Simulation summary

r2SCAN+rVV10 run on hydroxylated α-Al₂O₃(0001) surface with 15.3 bridging OH groups per nm², band of the O-H stretch of OH bonded to two Al (the higher in wavenumber of 2 such; 2 modes per cell) at the reacting site before the step O-H* + RuCp2 → O-Ru(C5H5)* + CpH, 1.4 nm² supercell finished: average bond length for the stretching mode = 0.957 Å, bond-parallel Cartesian force constant k∥ between the two bonded atoms = 51.1 eV/Å²
r2SCAN+rVV10 run on hydroxylated hexagonal La2O3(0001), with 10.0 OH per nm², band of the O-H stretch of OH bonded to two La (one mode per cell) at the reacting site after the step O-H* + HfCl4 → O-HfCl3* + HCl, 1.2 nm² cell (remark: one of several forms of this termination; the product may have lower forms) finished: average bond length for the stretching mode = 0.961 Å, bond-parallel Cartesian force constant k∥ between the two bonded atoms = 50.4 eV/Å²